First-principles data

- CdZn4S5 (P3m1, trigonal), antisite zinc on the cadmium sublattice, Wyckoff 1a (0, 0, 0), at the chemical potential limit that most favors the defect: r2SCAN with HSE06 band edges (remark: Its formation energy is below zero at every Fermi level, so either the crystal takes up this defect in bulk, or a competing phase that would limit it isn't listed) formation energy in the +1 charge state with the Fermi level at the valence band maximum 0.01 eV, formation energy in the 0 charge state with the Fermi level at the valence band maximum -0.25 eV
- CaHfTi2O7 (P-1, triclinic), lithium-for-calcium substitution, Wyckoff site 2i, x = 0.0, y = 0.25, z = 0.01: DD-RSH-CAM (2+/+) defect level above the top of the valence band 1.79 eV, (2+/+) defect level below the bottom of the conduction band 4.06 eV, (+/-) defect level above the top of the valence band 1.94 eV, (+/-) defect level below the bottom of the conduction band 3.92 eV
- MgCdSi2P4 (I-4), Al on Si's site, site 2d at 0 0.5 0.75, in the growth that favours it most: r2SCAN with HSE06 band edges (remark: further charges may be stable) formation energy in the +1 charge state with the Fermi level at the valence band maximum 1.04 eV, formation energy in the -1 charge state with the Fermi level at the valence band maximum 1.62 eV
- Ge(TeO3)2 (P2_1/c, monoclinic), self-trapped electron polaron: r²SCAN self-trapping energy E_ST 0.77 eV, level position below the CBM 2.72 eV, lattice deformation energy 1.95 eV, barrier height for site-to-site hopping 0.39 eV